Calculated properties

Formula, System, Method, Shortest bond length from Co to the ligand's carbonyl O [Å], Longest bond length from Co to the ligand's carbonyl O [Å], Shortest bond length from Co to water [Å], Longest bond length from Co to water [Å]
aqueous [Co(C5H7O2)2(H2O)2] complex, "octahedral, quartet, ligand bound by 4 carbonyl O; ligand, in any protonation state: acetylacetonate", B3LYP-D4/C-PCM with no outer waters, 2.042, 2.064, 2.193, 2.204